First-principles data

scalar-relativistic CCSD(T) gives the B–S pair (neutral atoms, isolated) (lowest electronic state found, head-on collision, vs. center-of-mass energy) (remark: not checked against measurements) a closest-approach distance at 1 eV of 1.219 angstrom, a closest-approach distance at 3 eV of 1.181 angstrom, a closest-approach distance at 10 eV of 1.085 angstrom, a closest-approach distance at 30 eV of 0.931 angstrom, a closest-approach distance at 100 eV of 0.680 angstrom and a closest-approach distance at 300 eV of 0.4606 angstrom.
r²SCAN+rVV10 predicts that a free-standing (011) film of 8 cation layers cut from monoclinic (P21/c) ZrO2 (in-plane lattice relaxed, with areas as cut, bare) (remark: the same calculation in HSE06 missed its lab check; the k-mesh can miss a band edge) has an ionisation energy I from bulk E<sub>v</sub> (mean of top and bottom faces) of 6.46 eV.
LAK on r²SCAN geometries predicts that an O atom (bonded to 1 Ga and 2 Zn at 1.81 to 1.93 Å) in amorphous indium gallium zinc oxide with an atomic ratio of In:Ga:Zn = 1:1:2 (sample 5, generated by quenching, no defect introduced) (remark: such values missed their lab check; a learned potential made the glass) has a C_Q(¹⁷O) of 3.34 MHz.
transition-state theory on ωB97M(2)//PBE0-D3(BJ) with Lindemann falloff predicts that the gas-phase reaction SiH2(CH3)2 → Si(CH3)2 + H2 (remark: the same calculation in ωB97M-V missed its lab check on main-group rates) has a log10 of the rate coefficient in s⁻¹ at 300 °C with N<sub>2</sub> as bath gas at 100 Pa of -12.3.
transition-state theory on optB88-vdW//r²SCAN+rVV10 predicts that the reaction [C3H6Cl2Si]H* + RuO4 → [C3H6Cl2Si]ORuO2(OH)* at a full inhibitor layer of trichloro(propyl)silane (bound by Si(nPr)Cl3 + H* → SiC3H7Cl2* + HCl; 2.6 per nm²) on amorphous Si<sub>3</sub>N<sub>4</sub> surface with 4.3 NH<sub>2</sub> nm⁻² and 4.3 NH nm⁻² (lateral cell area 1.16 nm², under 10 Pa of gas) (remark: not checked against measurements; its edge-sharing tetrahedra may be unusually reactive; one patch of a glass that a learned potential made; the slab has a lower form; with estimated vibrations) has a base-10 logarithm of the per-site net rate in s⁻¹ at 150 °C, assuming no competing reactions of -6.8, a base-10 logarithm of the per-site net rate in s⁻¹ at 250 °C, assuming no competing reactions of -5.5 and a base-10 logarithm of the per-site net rate in s⁻¹ at 350 °C, assuming no competing reactions of -6.0.
a mean-field microkinetic model on RPBE//rev-vdW-DF2 (worse than guessing on published processes) gives thermal ALD of MoSi2 on Si-terminated tetragonal MoSi2(112) from Mo(N(CH3)2)4, then SiH2I2 (doses: 10 Pa for 2 s then 100 Pa for 10 s, with 5 s purges) (remark: this model missed its lab check; growth from the precursor alone may be false; the model has no sink for the precursor's carbon, so any that stays limits growth; no growth of MoSi2; that may be false, as this functional puts deposition too far uphill) a net Mo growth per cycle at 400 °C of 0.00 atoms/nm² and a net Si growth per cycle at 400 °C of 0.00 atoms/nm².
DD-PBE0 on r²SCAN geometries predicts that one excess Mo atom in organosilicate low-k dielectric (SiCOH) with 1/4 of bridges as CH<sub>2</sub> (q = +2 e, Fermi level in mid-gap, arithmetic mean over the global-minimum sites of the cells) (remark: not checked against measurements; the glass is a bond-switching model) has a solution energy with a gas-phase Mo atom as reference of -0.02 eV.
DFT-r2SCAN gives the Σ9 (114)[1-10] symmetric tilt grain boundary in rock-salt ZrN (remark: not checked against measurements) a work of separation relative to the crystal's relaxed free surfaces of 2.03 J/m^2 and a work of separation of the perfect crystal along the grain boundary planes of 4.31 J/m^2.
DFT-PBEsol predicts that polar orthorhombic (Pca21) Hf0.75Zr0.25O2 with uncompensated vacancies on 3.12% of the O sites (stress-free, one quasi-random Hf24Zr8O62 cell, uniform polarization reversal with oxygen crossing the cation planes, through Pbcm) (remark: the same calculation in r2SCAN+rVV10 missed its lab check; real films switch at far lower fields) has an ideal coercive field from the steepest point of the switching energy profile, forward of 15.6 MV/cm and a backward-switching intrinsic E<sub>c</sub>, from the steepest gradient of the energy–polarization path of 15.5 MV/cm.
PBE0-D3(BJ)//ωB97X-D3(BJ) predicts that the gas-phase dissociative electron attachment e⁻ + ZnEt(OH) → ZnEt + OH⁻ (remark: not checked against measurements) has a thermochemical threshold at 0 K of 2.57 eV.
B2GP-PLYP-D3(BJ)//ωB97X-D3(BJ) predicts that the gas-phase DI channel e⁻ + MnCl<sub>2</sub> → 2e⁻ + MnCl⁺ + Cl (remark: not checked against measurements) has a thermochemical threshold at 0 K of 12.32 eV.
binary-encounter-Bethe (BEB) theory on Hartree-Fock orbitals with an ωB97M-V threshold gives gaseous LaMe3 (name: trimethyllanthanum) (remark: not checked against measurements; Hartree-Fock's electronic state may differ from DFT's) an electron-impact total ionization cross section (TICS) at 10 eV of 1.25 Å², an electron-impact total ionization cross section (TICS) at 12 eV of 2.59 Å², an electron-impact total ionization cross section (TICS) at 15 eV of 4.83 Å², an electron-impact total ionization cross section (TICS) at 20 eV of 8.65 Å², an electron-impact total ionization cross section (TICS) at 30 eV of 13.2 Å² and an electron-impact total ionization cross section (TICS) at 50 eV of 16.6 Å².
r²SCAN+rVV10 gives a ferroelectric o-phase (Pca21) Hf<sub>0.5</sub>Zr<sub>0.5</sub>O<sub>2</sub> (111) layer between two grounded Ru (0001) contacts (6 cation planes thick, ordered alloy, hcp Ru strained to fit the film, abrupt single-domain model, polarization counted from cubic fluorite, with 1/2 H added for each outermost cation at its top interface, polarized away from the top interface, at the interface that the polarization points away from) (remark: not checked against measurements) an areal number density of film H to electrode Ru contacts of 4.4 per nm², a d<sub>min</sub>(H_film–Ru_electrode) of 1.62 angstrom, a mean interfacial bond length between film H and electrode Ru of 1.62 angstrom, an areal number density of film O to electrode Ru contacts of 8.8 per nm², a d<sub>min</sub>(O_film–Ru_electrode) of 1.99 angstrom and a mean interfacial bond length between film O and electrode Ru of 2.19 angstrom.
HSE06 ΔSCF on r²SCAN geometries predicts that a Bi substitutional on In (Bi<sub>In</sub>) in bixbyite indium sesquioxide (charge 0, on the In site with 6 O at 2.13 to 2.23 Å, atom: O with 3 In at 2.13 to 2.23 Å and 1 Bi at 2.33 Å, 2.3 Å from the defect) (remark: such values missed their lab check) has a ΔE<sub>B</sub>(O 1s) relative to the perfect crystal of -0.13 eV.
HSE06 at r²SCAN's lattice gives the Ga–P complex (Ga<sub>Si</sub>–P<sub>Si</sub>) in α-quartz silicon dioxide in P3<sub>2</sub>21, trigonal (charge 0, C1 symmetry, atom: the defect's P, with 4 O as neighbours) an Einstein wavenumber ν̃_E in the stiffest direction with the remaining atoms held fixed of 842 1/cm.
PBE0-D3(BJ)//ωB97X-D3(BJ) gives the gas-phase dissociative ionization e⁻ + Mg(tBu)Cl → Mg(tBu) + Cl⁺ + 2 e⁻ (remark: not checked against measurements) a thermochemical threshold at 0 K of 17.62 eV.